## Ni4TiZrHfAs4 (Pm, #6)
DFT-r2SCAN results
mean atomic volume: 15 Å³/atom